First-principles data

We ran DFT-PBEsol on a (1 0 1)-oriented CoNiSi4 surface (space group P4/mmm) (6.2 Å film) and found that its γ_surf is 1.50 J/m².
We ran MACE-MPA-0 (machine-learned potential) on a (0 0 1)-oriented TaNiB2 surface (space group Pnma) (8.1 Å film) and found that its γ_surf is 2.95 J/m².
When a (1 0 0)-oriented theta-Al2O3 surface (22.9 Å film) is calculated with rigid-ion Morse (force field), the γ_surf is 1.73 J/m². Experimentally, Al2O3 (phase not stated) has a mean surface energy of 0.905 J/m² (face).
When a (1 0 0)-oriented Al2PAs surface (space group P-4m2) (6.0 Å film) is calculated with DFT-PBE, the γ_surf is 0.85 J/m².
When a (1 1 0)-oriented Ni2Cu3 surface (space group I4/mmm) (7.0 Å film) is calculated with SevenNet-l3i5 (machine-learned potential), the γ_surf is 1.74 J/m².
When the (110) surface of zinc-blende GaSb (space group F-43m) (4.3 Å film) is calculated with PET-OMat-S (machine-learned potential), the γ_surf is 0.38 J/m².
When the (11-20) surface of ZrNb3C2N2 (space group P3m1) (6.1 Å film) is calculated with DFT-PBEsol, the γ_surf is 3.14 J/m².
We ran SevenNet-0 (machine-learned potential) on a (11-20)-oriented In3AsSb2 surface (space group P3m1) (9.0 Å film) and found that its γ_surf is 0.32 J/m².
When a (1 0 0)-oriented FeNiB2 surface (space group Pmn21) (9.2 Å film) is calculated with RPBE (remark: doubtful: it includes the strain energy of another functional's geometry), the γ_surf is 2.86 J/m².
When a (10-10)-oriented Al5GaN6 surface (space group P31m) (14.1 Å film) is calculated with MACE-MPA-0 (machine-learned potential), the γ_surf is 2.09 J/m².
When a (10-10)-oriented RuNi surface (space group R-3m) (6.1 Å film) is calculated with PW91 (remark: doubtful: it includes the strain energy of another functional's geometry), the γ_surf is 2.64 J/m².
We ran DFT (LDA) on a (11-20)-oriented CuPt-ordered InGaP2 surface (8.0 Å film) (remark: doubtful: it includes the strain energy of another functional's geometry) and found that its γ_surf is 0.80 J/m².
We ran PET-OMat-S+D3(BJ) (machine-learned potential) on a (0 0 1)-oriented SnS2 surface (space group Fd-3m) (10.4 Å film) and found that its γ_surf is 0.53 J/m².
We ran DFT-PBE on a (0 1 0)-oriented NbMnB2 surface (space group Amm2) (4.8 Å film) and found that its γ_surf is 3.34 J/m².
When a (1 1 0)-oriented B2 LaHg surface (5.5 Å film) is calculated with DFT-r2SCAN (remark: doubtful: it includes the strain energy of another functional's geometry), the γ_surf is 0.80 J/m².
When the (100) surface of TaAsP (space group C2/m) (12.1 Å film) is calculated with DFT-PBE, the γ_surf is 1.54 J/m².
We ran DFT-PBE on a (0 0 1)-oriented MgHf2O5 surface (space group Cmcm) (15.5 Å film) (remark: doubtful: it includes the strain energy of another functional's geometry) and found that its γ_surf is 1.73 J/m².
When the (110) surface of YSc2N3 (space group I4/mmm) (9.3 Å film) is calculated with DFT-PBEsol, the γ_surf is 1.09 J/m².
We ran PET-OMat-S (machine-learned potential) on a (1 1 0)-oriented CoNi surface (space group P4/mmm) (6.9 Å film) and found that its γ_surf is 2.52 J/m².
When a (1 1 0)-oriented MoC surface (space group F-43m) (8.2 Å film) is calculated with DFT-PBE (remark: doubtful: it includes the strain energy of another functional's geometry), the γ_surf is 1.81 J/m².
We ran PBE+D3(BJ) on a (0001)-oriented beta-Ge3N4 surface (space group P63/m) (6.2 Å film) (remark: doubtful: it includes the strain energy of another functional's geometry) and found that its γ_surf is 2.13 J/m².
We ran DFT-PBEsol on the (010) surface of VMnAlB2 (space group Amm2) (5.8 Å film) (remark: doubtful) and found that its γ_surf is 3.44 J/m².
When a (11-20)-oriented In2AlPAs2 surface (space group P3m1) (6.3 Å film) is calculated with PBEsol+D3 (remark: doubtful: it includes the strain energy of another functional's geometry), the γ_surf is 0.85 J/m².
When the (11-20) surface of EuGe2-type CaSi2 (space group P-3m1) (9.7 Å film) is calculated with PET-MAD-S 1.6 (machine-learned potential), the γ_surf is 0.77 J/m².
When the (11-20) surface of TiWC2 (space group R-3m) (9.1 Å film) is calculated with r2SCAN+rVV10 (remark: doubtful: it includes the strain energy of another functional's geometry), the γ_surf is 3.47 J/m².
We ran DFT-PBEsol on the (10-10) surface of TiNbAlC (space group P-3m1) (5.3 Å film) and found that its γ_surf is 2.80 J/m².
We ran DFT-PBEsol on the (010) surface of TaW (space group Cmm2) (9.2 Å film) and found that its γ_surf is 3.01 J/m².
We ran SCAN on a (0 0 1)-oriented HfZrO4 surface (space group P21/c) (10.8 Å film) (remark: doubtful: it includes the strain energy of another functional's geometry) and found that its γ_surf is 1.54 J/m².
We ran revPBE on a (11-20)-oriented Sn2SeTe surface (space group R-3m) (8.7 Å film) (remark: doubtful: it includes the strain energy of another functional's geometry) and found that its γ_surf is 0.10 J/m².
When a (1 0 0)-oriented α-CdSO4 surface (13.0 Å film) is calculated with SevenNet-0 (machine-learned potential), the γ_surf is 0.30 J/m².
We ran MACE-MPA-0 (machine-learned potential) on a (0 1 0)-oriented CoCuAl2 surface (space group Cmmm) (14.0 Å film) and found that its γ_surf is 1.70 J/m².
We ran SevenNet-0 (machine-learned potential) on a (1 0 0)-oriented orthorhombic NiGe surface (5.4 Å film) and found that its γ_surf is 1.21 J/m².